Formula; Space group; Method; Remark; Reciprocal of the direction-averaged inverse hole effective mass [m_e]
Ca2ScTaO6; I4/m; PBE; doubtful; 0.814